Simulation summary

Formula	System	Functional	F–Ta nearest-neighbour bond length for charge +1 [Å]	Displacement of F from the lattice site in charge state +1 [Å]	F–Ta nearest-neighbour bond length for charge 0 [Å]	Displacement of F from the lattice site in charge state 0 [Å]
B-tantalum pentoxide	fluorine incorporated on the oxygen sublattice, on the 8f site with 2 Ta neighbours at a mean 1.92 Å	HSE06	2.01	0.07	2.05	0.09